DFT results

Crystal  System  Functional  Remark  Ideal tensile strength change Δσ_max/σ_max(clean GB) [%]
Ta_Cu substitutional defect at the Σ5(310)[001] STGB in fcc Cu  one Ta atom per 0.20 nm² of boundary, pulled along its normal at 0 K with the lateral lattice held, 40-site bicrystal 3.6 Å across at its narrowest with boundaries 12 Å apart  RPBE  not checked against measurements  32.3